Computed values

According to r²SCAN, tetragonal ZrAgGe2 (space group P4/nmm) has a heat of formation of -0.4 eV atom⁻¹.